Computed values

Crystal	Symmetry	Case	Functional	Remark	Result
hexafluoroacetylacetone (enol) adsorbed on Si(110), with one H on each top Si atom	-	coverage 0.80 per nm², intact	HSE06-D3//r2SCAN+rVV10	not checked against measurements; at best metastable, as a reacted form is lower in r2SCAN+rVV10	binding energy to the surface (negative if bound) -0.42 eV
amorphous multicomponent oxide with In, Ga and Zn cations in a mole ratio of 3:2:1	-	O atom (bonded to 2 In and 1 Ga; 2.73 Å from the defect) at interstitial H (charge +1; as a hydroxyl; nearest metals Zn at 2.3 Å, Ga at 2.4 Å, In at 2.6 Å, Ga at 3.0 Å and In at 3.0 Å)	LAK on r2SCAN geometries	such values missed their lab check; a learned potential made the glass	¹⁷O quadrupole coupling constant (C_Q) -3.50 MHz
Ga2O3 with an amorphous structure	-	21 non-hydroxyl O atoms (those within 4 Å of the defect) at an O vacancy holding two H (charge +2; as one H on metal and a hydroxyl; the missing O was bonded to 3 Ga; nearest metals Ga at 1.8 Å, Ga at 1.9 Å, Ga at 2.3 Å, Ga at 3.0 Å and Ga at 3.7 Å)	r2SCAN	not checked against measurements; a learned potential made the glass; without the cell's charged background, about 0.2 eV higher per unit of positive charge	site-averaged initial-state O 1s CLBE shift relative to the same sites without the defect 0.25 eV
rutile TiO2 with 2 Sc for Ti and 1 W for Ti in 16 formula units	-	lowest arrangement found, stress-free, space group Cm, the ideal rutile cell's axes a ≤ b	LDA	the same calculation in r2SCAN+rVV10 missed its lab check; the rutile cell can't hold a distortion that may lower it; functionals disagree on how polar it is; the cell is polar, so this may be a frozen ferroelectric's response; undoped rutile TiO2 comes out much too soft	polar soft-mode frequency ωSM along a 51 cm-1; soft-mode frequency along the b axis 51 cm-1; soft phonon frequency for polarization along c 42 cm-1; proportion of the ionic dielectric response along a arising from the soft phonon 0.30; b-axis soft-mode contribution normalized to the b-axis ionic dielectric constant 0.30; fraction of the c-axis ionic permittivity due to the soft mode 0.79
aqueous F⁻ attack on the Si-H bond of SiH2(SiH3)-H, a cluster model of silicon, in the presence of NH4⁺	-	3 further explicit waters, etchant at 1 mol/L, its parts already together, associative path	PBE0-D3(BJ)/SMD//B3LYP-D4	this method missed its lab check	G(reactant complex) − G(separated reactants) at 25 °C 28.2 kJ mol⁻¹; G(TS1) − G(separated reactants) for Si–F formation at 25 °C 64.9 kJ mol⁻¹; G(adduct intermediate) − G(separated reactants) at 25 °C 62.8 kJ mol⁻¹; ΔG(TS2, Si–H cleavage + H transfer) vs. separated reactants at 25 °C 85.9 kJ mol⁻¹; Gibbs energy ΔG of the post-reactive complex relative to the reactants at infinite separation (25 °C) -5.9 kJ mol⁻¹
amorphous-phase GeO2	-	one NH3 molecule	transition-state theory on r2SCAN on r2SCAN+rVV10 geometries	not checked against measurements; a learned potential made the glass; may hold only below about 10^-8 Pa; uncertain by an order of magnitude or more; a real film may be far more permeable; in some cells a lower path may be missing, or one of the path's saddles is unconfirmed, so the barrier may be too low	dilute-gas permeability at 25 °C (log10 of the value in mol/(m s Pa), median of 5 cells) -23.1
initially clean InP(110) after adsorption of 24.5 O atoms per nm²	-	removal of one surface atom as PO(g), 1.47 nm² cell	RPBE//r2SCAN+rVV10	not checked against measurements; a rebuilt layer, which a real surface needn't reach; an upper bound	energy cost of removal at the easiest site found, with any ligands abstracted from the surface 6.60 eV
ZrCl4(ads) on clean Ru(10-10)	-	coverage 1.09 per nm², intact	rev-vdW-DF2	the same calculation in r2SCAN+rVV10 missed its lab check	binding energy to the surface (negative if bound) -4.19 eV
amorphous-phase Al3O3N	-	reaction Al-O + NH3 → Al-NH2 + H-O of one molecule with one Al-O bond, mean over 3 typical bonds	PBE0-D3(BJ) on r2SCAN+rVV10 geometries	barely checked against measurements; a learned potential made the glass; probably about 0.2 eV too low, to judge by coupled cluster on molecules; the search is unsure in glasses with a metal; at some sites the attacked bond doesn't fully break; at some sites it includes a lasting rearrangement of the glass; at some sites a higher saddle may lie on the way	TS energy (relative to the isolated molecule and bare glass) 2.96 eV
Pd2Si	#189	Bi at the Pd position, the lowest of the inequivalent sites, rich limits set by the pure elements or spontaneous vacancies, ignoring other compounds	r2SCAN	not checked against measurements	solution energy of Bi under Pd-rich conditions, relative to bulk Bi 2.43 eV; solution energy of Bi under Si-rich conditions, relative to bulk Bi 1.40 eV
isolated Zn adatom at a close-packed step edge of Ir(100)	-	-	PBEsol	the same calculation in r2SCAN+rVV10 missed its lab check on barriers	terrace migration energy for hopping, upper terrace 0.738 eV; barrier to adatom hopping along the ascending step edge, on the lower terrace side 0.576 eV; step-down diffusion barrier via the hopping mechanism, relative to the upper-edge site 0.934 eV; additional step-edge barrier for hopping down, taken as descent saddle energy minus terrace saddle energy 0.222 eV
amorphous multicomponent oxide with In, Ga and Zn cations in a mole ratio of 1:4:1	-	O atom (bonded to 1 Ga and 3 Zn; to 1 Ga and 2 Zn without the defect; 2.59 Å from the defect) at an O vacancy holding two H (charge 0; as two H on metals; the missing O was bonded to 1 In, 1 Ga and 1 Zn; nearest metals Zn at 2.1 Å, Ga at 2.2 Å, In at 2.6 Å, Ga at 2.8 Å and Zn at 3.1 Å)	HSE06 on r2SCAN geometries	such values missed their lab check; a learned potential made the glass	¹⁷O quadrupole coupling constant (C_Q) -2.59 MHz
luzonite Ga0.75Al0.25As	-	Ru at an interstitial site, an ordered alloy	r2SCAN with HSE06 band edges	a lower state may be missing	ZPL energy for electron capture by the +1 charge state 1.00 eV; lattice reorganization energy λ (e⁻ capture, initial q = +1) 0.16 eV; avg. phonon energy (e⁻ capture at q = +1) 24 meV; HR factor S, lower limit (e⁻ capture, charge state +1) 6.6; classical electron capture barrier for charge state +1 1.09 eV; emission linewidth at 300 K for electron capture by the +1 charge state 0.22 eV
amorphous In-Zn-O with In:Zn = 1:2	-	Zn atom (bonded to 4 O; 3.78 Å from the defect) at two interstitial H from a split H2 (charge 0; as one H on metal and a hydroxyl; the metals nearest to either H are Zn at 1.6 Å, Zn at 2.4 Å, Zn at 2.4 Å, Zn at 2.5 Å and In at 2.6 Å)	HSE06 on r2SCAN geometries	such values missed their lab check; a learned potential made the glass	⁶⁷Zn quadrupole coupling C_Q (eQV_zz/h) 36.7 MHz
hydroxylated (-111) surface of monoclinic HfO2 with 2.3 terminal and 2.3 bridging OH groups per nm²	-	Cl atom (bonded to Al, and to Hf of the surface; accepting an H bond from O) of intact adsorbed AlMeCl2, coverage 0.76 per nm²	HSE06 ΔSCF on r2SCAN+rVV10 geometries	its lab check passed, but had no case like this; a bond of the surface opens	Cl 2p3/2 binding energy (referenced to the vacuum level of the adsorbate-free surface, calibrated to one measured line) 204.17 eV
amorphous Ga-Zn-O with Ga:Zn = 1:1	-	O atom (bonded to 2 Ga and 1 Zn; 2.74 Å from the defect) at interstitial H (charge -1; as H on metal; nearest metals Zn at 1.6 Å, Zn at 2.0 Å, Zn at 3.2 Å, Ga at 3.2 Å and Zn at 3.5 Å)	r2SCAN	such values missed their lab check; a learned potential made the glass; usually not the lowest form at this charge	¹⁷O quadrupole coupling constant (C_Q) 4.92 MHz; electric field gradient asymmetry parameter 0.30